First-principles data

| Compound | Symmetry | Case | Method | Remark | Result | measured |
|---|---|---|---|---|---|---|
| Ni (nickel) | - | - | PBEsol | - | lattice constant a 3.462 Å; density 9.396 g/cm³; mean distance to the nearest neighbour 2.448 Å; shortest distance from Ni to another atom 2.448 Å | a = 3.52 Å, density 8.8 g/cm³ (fcc, 293 K) |
| VHfCN | P4/mmm | at the lattice parameters of TiHfCN | PBEsol | doubtful | net moment 0.01 μB per atom | - |